Simulation summary

Fe2Ni3Pt3 in Cm by PET-OMat-S (machine-learned potential) → K_0 199 GPa
Hf2MnRh in P4/mmm by PBEsol → K_0 194 GPa
K3NbO4 in I-42m by SevenNet-l3i5 (machine-learned potential) → K_0 36 GPa
YCuSn2S4 in P2/m by SevenNet-l3i5 (machine-learned potential) → K_0 46 GPa
LiIn3P2Te2 in P-4m2 by PET-MAD-S 1.6+D3(BJ) (machine-learned potential) → K_0 42 GPa
Bi2FeO6Ru in C2/m by MACE-MPA-0 (machine-learned potential) → K_0 106 GPa
BaBi2Ca4O2 in Pmm2 by r2SCAN → K_0 50 GPa
MoO6Sc2 in I-42m by PBEsol → K_0 157 GPa